compound; system; theory; remark; energy of adsorption, negative when adsorption is favorable [eV]; binding energy relative to ½ H2 (negative = more stable than ½ H2) [eV]
atomic H adsorbed on hydroxylated α-Al2O3(0001), with 15.3 bridging OH per nm²; θ = 0.73 nm⁻²; HSE06-D3//r2SCAN+rVV10; not checked against measurements; -0.04; 2.23